{"compound": "FrLi2Bi", "space_group": "Pmmn", "method": "HSE06", "calculated Eg^dir [eV]": 0.58, "calculated band gap with SOC [eV]": 0.23, "calculated lowest direct bandgap including spin-orbit interaction [eV]": 0.27}
{"compound": "LiYCr₂O₈", "space_group": "I4̄m2", "method": "r2SCAN", "Pugh's ductility index (B/G)": 2.64, "speed of longitudinal sound waves [km/s]": 6.01, "shear wave velocity [km/s]": 3.02, "average sound velocity [km/s]": 3.38, "Debye characteristic temperature [K]": 432, "theoretical minimum κL [W/mK]": 1.2}